crystal & case & method & remark & result \\
\hline
amorphous InGaZnO4 & O atom (neighbours Ga at 1.85 Å (which has 4 O), In at 2.18 Å (6 O), In at 2.26 Å (6 O), In at 2.64 Å (4 O); 2.97 Å from the defect) at an O vacancy (charge +1; the missing O was bonded to 2 In and 1 Ga; nearest metals In at 1.9 Å, In at 2.0 Å, Ga at 2.6 Å, Ga at 2.7 Å and In at 3.5 Å) & HSE06 on r²SCAN geometries & a learned potential made the glass & net s spin on the atom (in its PAW sphere) 0.005 electrons; net p spin on the atom (in its PAW sphere) 0.034 electrons \\
amorphous-phase Ga₂O₃ & H atom (neighbours Ga at 1.55 Å (which has 4 O); nearest O at 2.61 and 2.65 Å) at an O vacancy holding one H (charge 0; as H on metal; the missing O was bonded to 3 Ga; nearest metals Ga at 1.7 Å, Ga at 1.9 Å, Ga at 2.5 Å, Ga at 3.3 Å and Ga at 3.3 Å) & HSE06 on r²SCAN geometries & a learned potential made the glass; this form is never the stable one in HSE06 & net s spin on the atom (in its PAW sphere) 0.026 electrons \\
amorphous phase of In-Ga-Zn-O with 4:2:3 cation stoichiometry & Ga atom (neighbours O at 1.82, 1.85 and 1.87 Å; nearest metal In at 3.10 Å; 1.72 Å from the defect) with the most spin in its sphere at an O vacancy (charge +1; the missing O was bonded to 1 In, 1 Ga and 1 Zn; nearest metals Ga at 1.7 Å, In at 2.3 Å, Zn at 2.4 Å, In at 2.9 Å and Zn at 3.2 Å) & r2SCAN meta-GGA & a learned potential made the glass; it may ionize in a larger cell; this form is never the stable one in HSE06 & net s spin on the atom (in its PAW sphere) 0.088 electrons; net p spin on the atom (in its PAW sphere) 0.092 electrons; net d spin on the atom (in its PAW sphere) 0.007 electrons \\
amorphous In2O3 & In atom (neighbours O at 2.07, 2.12, 2.17, 2.19 and 2.20 Å; nearest metal In at 3.19 Å; 3.43 Å from the defect) at an O vacancy (charge +1; the missing O was bonded to 4 In; nearest metals In at 2.0 Å, In at 2.2 Å, In at 2.3 Å, In at 2.7 Å and In at 3.4 Å) & HSE06 on r²SCAN geometries & a learned potential made the glass; it may ionize in a larger cell; this form is never the stable one in HSE06 & net s spin on the atom (in its PAW sphere) 0.005 electrons; net p spin on the atom (in its PAW sphere) 0.000 electrons; net d spin on the atom (in its PAW sphere) 0.000 electrons \\
amorphous phase of In-Ga-Zn-O with 1:1:2 cation stoichiometry & In atom (neighbours O at 2.06, 2.08, 2.14 and 2.26 Å; nearest metal Zn at 2.99 Å; 3.03 Å from the defect) with the most spin in its sphere at an O vacancy holding one H (charge 0; as H on metal; the missing O was bonded to 1 In and 2 Zn; nearest metals Zn at 1.8 Å, Zn at 2.2 Å, Zn at 2.8 Å, In at 3.0 Å and Zn at 3.3 Å) & r2SCAN meta-GGA & a learned potential made the glass; it may ionize in a larger cell; this form is never the stable one in HSE06 & net s spin on the atom (in its PAW sphere) 0.079 electrons; net p spin on the atom (in its PAW sphere) 0.058 electrons; net d spin on the atom (in its PAW sphere) 0.017 electrons \\
amorphous phase of In-Ga-Zn-O with 1:3:2 cation stoichiometry & H atom (neighbours In at 2.25 Å (which has 4 O); nearest O at 2.32 and 2.63 Å) with the most spin in its sphere at interstitial H (charge 0; as H on metal; nearest metals In at 2.2 Å, Ga at 2.7 Å, Ga at 2.9 Å, Zn at 3.0 Å and Zn at 3.0 Å) & HSE06 on r²SCAN geometries & a learned potential made the glass; this form is never the stable one in HSE06 & net s spin on the atom (in its PAW sphere) 0.332 electrons \\
amorphous phase of In-Ga-Zn-O with 3:1:2 cation stoichiometry & In atom (neighbours O at 2.09, 2.17, 2.25 and 2.31 Å; H at 2.09 Å; nearest metal In at 2.94 Å; 1.97 Å from the defect) with the most spin in its sphere at an O vacancy holding one H (charge 0; as H on metal; the missing O was bonded to 3 In and 1 Ga; nearest metals In at 2.0 Å, Ga at 2.1 Å, In at 2.2 Å, In at 2.3 Å and Zn at 3.2 Å) & r2SCAN meta-GGA & a learned potential made the glass; it may ionize in a larger cell; this form is never the stable one in HSE06 & net s spin on the atom (in its PAW sphere) 0.074 electrons; net p spin on the atom (in its PAW sphere) 0.051 electrons; net d spin on the atom (in its PAW sphere) 0.010 electrons \\
amorphous In-Ga-Zn oxide (In:Ga:Zn = 2:3:1) & In atom (neighbours O at 2.03, 2.09, 2.11, 2.13 and 2.43 Å; nearest metal Ga at 3.14 Å; 2.42 Å from the defect) at an O vacancy (charge +1; the missing O was bonded to 2 In, 1 Ga and 1 Zn; nearest metals Zn at 1.6 Å, In at 1.9 Å, In at 2.4 Å, Ga at 2.6 Å and Ga at 3.7 Å) & LAK on r²SCAN geometries & a learned potential made the glass; it may ionize in a larger cell; this form is never the stable one in HSE06 & net s spin on the atom (in its PAW sphere) 0.002 electrons; net p spin on the atom (in its PAW sphere) -0.001 electrons; net d spin on the atom (in its PAW sphere) 0.000 electrons \\
amorphous In-Ga oxide (In:Ga = 1:1) & Ga atom (neighbours O at 1.83, 1.84 and 1.92 Å; nearest metal Ga at 3.22 Å; 1.9 Å from the defect) with the most spin in its sphere at an O vacancy (charge +1; the missing O was bonded to 3 Ga; nearest metals Ga at 1.9 Å, Ga at 2.2 Å, Ga at 2.2 Å, Ga at 3.3 Å and In at 3.3 Å) & r2SCAN meta-GGA & a learned potential made the glass; it may ionize in a larger cell; this form is never the stable one in HSE06 & net s spin on the atom (in its PAW sphere) 0.095 electrons; net p spin on the atom (in its PAW sphere) 0.083 electrons; net d spin on the atom (in its PAW sphere) 0.008 electrons \\
non-crystalline In-Ga oxide of metal composition In:Ga = 2:1 & In atom (neighbours O at 2.12, 2.18, 2.26, 2.27, 2.31 and 2.37 Å; nearest metal In at 3.26 Å; 5.87 Å from the defect) at an O vacancy holding one H (charge 0; as H on metal; the missing O was bonded to 2 In and 1 Ga; nearest metals Ga at 1.9 Å, In at 2.2 Å, In at 2.3 Å, In at 3.4 Å and In at 3.5 Å) & HSE06 on r²SCAN geometries & a learned potential made the glass; this form is never the stable one in HSE06 & net s spin on the atom (in its PAW sphere) 0.002 electrons; net p spin on the atom (in its PAW sphere) 0.001 electrons; net d spin on the atom (in its PAW sphere) 0.000 electrons \\
non-crystalline In-Zn oxide of metal composition In:Zn = 1:2 & In atom (neighbours O at 2.07, 2.12, 2.16, 2.27 and 2.30 Å; H at 2.06 Å; nearest metal Zn at 3.00 Å; 2.06 Å from the defect) at interstitial H (charge 0; as H on metal; nearest metals Zn at 1.7 Å, In at 2.1 Å, In at 2.5 Å, Zn at 2.9 Å and Zn at 3.0 Å) & r2SCAN meta-GGA & a learned potential made the glass; the structure isn't a minimum in HSE06; this form is never the stable one in HSE06 & net s spin on the atom (in its PAW sphere) -0.005 electrons; net p spin on the atom (in its PAW sphere) -0.001 electrons; net d spin on the atom (in its PAW sphere) 0.010 electrons \\
amorphous phase of In-Ga-Zn-O with 2:1:3 cation stoichiometry & In atom (neighbours O at 2.09, 2.11, 2.11, 2.14 and 2.22 Å; nearest metal Zn at 3.15 Å; 2.44 Å from the defect) at an O vacancy (charge +1; the missing O was bonded to 2 In, 1 Ga and 1 Zn; nearest metals In at 2.4 Å, In at 2.4 Å, Zn at 2.5 Å, Ga at 2.7 Å and Ga at 3.2 Å) & r2SCAN meta-GGA & a learned potential made the glass; it may ionize in a larger cell; this form is never the stable one in HSE06 & net s spin on the atom (in its PAW sphere) 0.006 electrons; net p spin on the atom (in its PAW sphere) 0.004 electrons; net d spin on the atom (in its PAW sphere) 0.001 electrons \\
non-crystalline In-Zn oxide of metal composition In:Zn = 1:3 & H atom (neighbours Zn at 1.70 Å (which has 2 O), Zn at 1.71 Å (3 O); nearest O at 2.91 and 2.93 Å) at an O vacancy holding two H (charge +1; as two H on metals; the missing O was bonded to 4 Zn; nearest metals Zn at 1.7 Å, Zn at 2.0 Å, Zn at 2.5 Å, Zn at 3.2 Å and Zn at 3.5 Å) & HSE06 on r²SCAN geometries & a learned potential made the glass; the structure isn't a minimum in HSE06; this form is never the stable one in HSE06 & net s spin on the atom (in its PAW sphere) 0.008 electrons \\
amorphous Ga-Zn oxide (Ga:Zn = 1:1) & Zn atom (neighbours O at 1.93, 2.03 and 2.09 Å; nearest metal Zn at 2.76 Å; 1.88 Å from the defect) with the most spin in its sphere at an O vacancy (charge +1; the missing O was bonded to 4 Zn; nearest metals Zn at 1.9 Å, Zn at 1.9 Å, Zn at 2.1 Å, Zn at 2.8 Å and Ga at 3.3 Å) & LAK on r²SCAN geometries & a learned potential made the glass; this form is never the stable one in HSE06 & net s spin on the atom (in its PAW sphere) 0.074 electrons; net p spin on the atom (in its PAW sphere) 0.053 electrons; net d spin on the atom (in its PAW sphere) 0.005 electrons \\
amorphous In-Zn oxide (In:Zn = 2:1) & O atom (neighbours Zn at 2.10 Å (which has 4 O), In at 2.10 Å (5 O), In at 2.15 Å (5 O); 3.13 Å from the defect) at an O vacancy (charge +1; the missing O was bonded to 4 In; nearest metals In at 1.7 Å, In at 2.4 Å, In at 2.5 Å, In at 2.8 Å and Zn at 3.6 Å) & LAK on r²SCAN geometries & a learned potential made the glass; it may ionize in a larger cell; this form is never the stable one in HSE06 & net s spin on the atom (in its PAW sphere) 0.007 electrons; net p spin on the atom (in its PAW sphere) 0.069 electrons \\
amorphous phase of In-Ga-Zn-O with 1:2:1 cation stoichiometry & Zn atom (neighbours O at 1.96, 2.00 and 2.09 Å; H at 1.64 Å; nearest metal Zn at 2.81 Å; 1.64 Å from the defect) at an O vacancy holding one H (charge 0; as H on metal; the missing O was bonded to 1 In and 2 Zn; nearest metals Zn at 1.8 Å, Zn at 1.8 Å, In at 2.6 Å, Ga at 3.3 Å and Ga at 3.7 Å) & r2SCAN meta-GGA & a learned potential made the glass; this form is never the stable one in HSE06 & net s spin on the atom (in its PAW sphere) 0.010 electrons; net p spin on the atom (in its PAW sphere) 0.009 electrons; net d spin on the atom (in its PAW sphere) 0.002 electrons \\